KTl<sub>2</sub>RhBr<sub>6</sub> [P2<sub>1</sub>/c, No. 14] | r2SCAN+rVV10 | Rh-site V<sub>zz</sub>: 0.80 ×10²¹ V/m² | EFG asymmetry parameter η at the Rh site: 0.81
Cs<sub>3</sub>Pb<sub>2</sub>I<sub>3</sub>Br<sub>4</sub> [Immm, No. 71] | r2SCAN+rVV10 | Pb-site V<sub>zz</sub>: 4.93 ×10²¹ V/m² | EFG asymmetry parameter η at the Pb site: 0.76
Ca6Pd5Cu [Immm] | r²SCAN | Cu-site V<sub>zz</sub>: 0.50 ×10²¹ V/m² | EFG asymmetry parameter η at the Cu site: 0.03 | magnitude of the Cu quadrupole coupling constant: 2.66 MHz | highest nuclear quadrupole resonance frequency of copper: 1.33 MHz
Ca3Ni4Sn4 [I-43m] | r²SCAN | Ca-site V<sub>zz</sub>: -4.34 ×10²¹ V/m² | EFG asymmetry parameter η at the Ca site: 0.00 | magnitude of the Ca quadrupole coupling constant: 4.29 MHz | highest nuclear quadrupole resonance frequency of calcium: 0.918 MHz | Ni-site V<sub>zz</sub>: -0.96 ×10²¹ V/m² | EFG asymmetry parameter η at the Ni site: 0.00
RbTlO [C2/m, No. 12] | r2SCAN+rVV10 | O-site V<sub>zz</sub>: -2.05 ×10²¹ V/m² | EFG asymmetry parameter η at the O site: 0.11 | magnitude of the O quadrupole coupling constant: 1.27 MHz | highest nuclear quadrupole resonance frequency of oxygen: 0.380 MHz
Zr<sub>3</sub>PN [Cmcm, No. 63] | r²SCAN | P-site V<sub>zz</sub>: -2.00 ×10²¹ V/m² | EFG asymmetry parameter η at the P site: 0.24 | N-site V<sub>zz</sub>: -1.73 ×10²¹ V/m² | EFG asymmetry parameter η at the N site: 0.79 | magnitude of the N quadrupole coupling constant: 0.857 MHz | highest nuclear quadrupole resonance frequency of nitrogen: 0.813 MHz
Ba<sub>2</sub>ScPuO<sub>6</sub> [Fm-3m, No. 225] | r2SCAN+U | Ba-site V<sub>zz</sub>: 0.00 ×10²¹ V/m² | Sc-site V<sub>zz</sub>: 0.00 ×10²¹ V/m² | O-site V<sub>zz</sub>: 1.67 ×10²¹ V/m² | EFG asymmetry parameter η at the O site: 0.00 | magnitude of the O quadrupole coupling constant: 1.03 MHz | highest nuclear quadrupole resonance frequency of oxygen: 0.309 MHz
Ba<sub>3</sub>Al<sub>2</sub>Te<sub>6</sub> [C2/c, No. 15] | r2SCAN+rVV10 | Al-site V<sub>zz</sub>: -1.23 ×10²¹ V/m² | EFG asymmetry parameter η at the Al site: 0.74 | magnitude of the Al quadrupole coupling constant: 4.37 MHz | highest nuclear quadrupole resonance frequency of aluminum: 1.21 MHz
La<sub>2</sub>AuSn [P2<sub>1</sub>/m, No. 11] | r²SCAN | Sn-site V<sub>zz</sub>: 6.28 ×10²¹ V/m² | EFG asymmetry parameter η at the Sn site: 0.98
Ba<sub>8</sub>SrAg<sub>2</sub> [C2/m, No. 12] | r²SCAN | Sr-site V<sub>zz</sub>: -4.15 ×10²¹ V/m² | EFG asymmetry parameter η at the Sr site: 0.37 | magnitude of the Sr quadrupole coupling constant: 30.6 MHz | highest nuclear quadrupole resonance frequency of strontium: 5.05 MHz | Ag-site V<sub>zz</sub>: -6.52 ×10²¹ V/m² | EFG asymmetry parameter η at the Ag site: 0.04
sodium aluminum hexafluoride (Na<sub>3</sub>AlF<sub>6</sub>) [Immm, No. 71] | r²SCAN | Al-site V<sub>zz</sub>: 0.148 ×10²¹ V/m² | EFG asymmetry parameter η at the Al site: 0.81 | magnitude of the Al quadrupole coupling constant: 0.526 MHz | highest nuclear quadrupole resonance frequency of aluminum: 0.144 MHz
Tl<sub>5</sub>PaTe<sub>5</sub> [C2/m, No. 12] | r2SCAN+rVV10 | Pa-site V<sub>zz</sub>: 31.5 ×10²¹ V/m² | EFG asymmetry parameter η at the Pa site: 0.25